Simulation summary

1. Ti2MoGe2Si4 (C222), (001) surface, 13.1 Å film: HSE calculated electronic band gap 0.0 eV